DFT results

## Sr2Nb2O7 (Cmc21)
G₀W₀@r2SCAN, with spin-orbit coupling where it matters, averaged at 300 K, over all directions results
mean effective mass of conduction electrons from one-shot GW: 1.34 m₀

## BiSe2 (C2/m), start: r²SCAN, carriers: electrons
G₀W₀@r2SCAN, with spin-orbit coupling where it matters, averaged at 300 K, over all directions results
mean effective mass of conduction electrons from one-shot GW: 0.22 m₀

## alpha-lead monoxide (P4/nmm)
G₀W₀@r2SCAN, with spin-orbit coupling where it matters, averaged at 300 K, over all directions results
mean effective mass of conduction electrons from one-shot GW: 0.38 m₀

## GeNb2O6 (C2/c)
G₀W₀@r2SCAN, with spin-orbit coupling where it matters, averaged at 300 K, over all directions results
mean effective mass of conduction electrons from one-shot GW: 1.66 m₀

## Al$_3$GaP$_4$ (P$\bar{4}$3m), start: r²SCAN, carriers: electrons
G₀W₀@r2SCAN, with spin-orbit coupling where it matters, averaged at 300 K, over all directions results
mean effective mass of conduction electrons from one-shot GW: 0.43 m₀

## Au$_2$CdGeS$_4$ (Pna2$_1$)
G₀W₀@r2SCAN, with spin-orbit coupling where it matters, averaged at 300 K, over all directions results
mean effective mass of conduction electrons from one-shot GW: 0.657 m₀

## Nb$_2$Ca$_4$O$_9$ (P2$_1$/c)
G₀W₀@r2SCAN, with spin-orbit coupling where it matters, averaged at 300 K, over all directions results
mean effective mass of conduction electrons from one-shot GW: 1.48 m₀

## AlAg$_2$BSe$_4$ (I$\bar{4}$)
G₀W₀@r2SCAN, with spin-orbit coupling where it matters, averaged at 300 K, over all directions results
mean effective mass of conduction electrons from one-shot GW: 0.164 m₀

## Nb$_2$Sr$_6$O$_{11}$ (P1)
G₀W₀@r2SCAN, with spin-orbit coupling where it matters, averaged at 300 K, over all directions results
mean effective mass of conduction electrons from one-shot GW: 1.11 m₀

## Ti$_3$ZnLa$_2$O$_{10}$ (I$\bar{4}$m2)
G₀W₀@r2SCAN, with spin-orbit coupling where it matters, averaged at 300 K, over all directions results
mean effective mass of conduction electrons from one-shot GW: 0.715 m₀

## HgAg$_2$SiS$_4$ (Pna2$_1$)
G₀W₀@r2SCAN, with spin-orbit coupling where it matters, averaged at 300 K, over all directions results
mean effective mass of conduction electrons from one-shot GW: 0.215 m₀

## HgAg$_2$GeSeS$_3$ (Cm)
G₀W₀@r2SCAN, with spin-orbit coupling where it matters, averaged at 300 K, over all directions results
mean effective mass of conduction electrons from one-shot GW: 0.14 m₀